Calculated properties

## Hf2Ni2Be15 (R-3m)
r2SCAN results
colour CIELAB (L*): 80
colour CIELAB (a*): 2
colour CIELAB (b*): 8
colour CIELAB (C*): 9

## MgAu3Ga (Pmmn)
r2SCAN results
permittivity at 633 nm (ε1): -11
permittivity at 633 nm (ε2): 17